r2SCAN meta-GGA run on alpha-aluminum oxide, Te-on-O substitution, spin-polarized, total moment 0 μB at charge state 0 and 1 μB at charge state -1 (remark: one charge is never the lowest (negative U); one charge would lose its carrier to a band) finished: mass-weighted displacement ΔQ between the charge states (0/-1) = 6.86 amu^½ Å, largest displacement of an atom between the charge states (0/-1) = 0.82 Å